r²SCAN run on Li4AuNiO5 (space group Cmcm) finished: maximum local spin moment = 1.840 Bohr magnetons
RPBE run on NaCrO2 (space group C2/m), at 4 GPa finished: maximum local spin moment = 2.703 Bohr magnetons
PBE run on PdNi2 (space group Immm), AFM stacking of FM (010) layers finished: maximum local spin moment = 0.356 Bohr magnetons, E − E(FM start) = 69.66 meV per Ni atom
r²SCAN run on diiron silicide (Fe2Si) (space group P63/mmc) finished: maximum local spin moment = 2.472 Bohr magnetons
r²SCAN run on In3CrMn2O9 (space group Cmcm) finished: maximum local spin moment = 4.000 Bohr magnetons
vdW-DF-C09 run on WTi2ReS8 (space group P-6m2) finished: maximum local spin moment = 0.315 Bohr magnetons
optB88-vdW+U run on Rb2MnF6 (space group Fm-3m), +1.6% biaxial strain in the (111) plane, other dimensions held finished: maximum local spin moment = 2.906 Bohr magnetons
HSE06 run on manganese(II) telluride (MnTe) (space group Fm-3m) (remark: not the ground state) finished: maximum local spin moment = 4.484 Bohr magnetons [measured: MnTe (NiAs type, P63/mmc): ordered moment 5 μB (for Mn)]